DFT results

According to PBEsol, Si at the Σ13 (431) symmetric tilt grain boundary about [-111] in bcc W (one solute atom per 1.02 nm²) (remark: the same calculation in r2SCAN missed its lab check) has a segregation energy at the preferred site with respect to the substitutional position in bulk W (negative = exothermic) of -1.08 eV.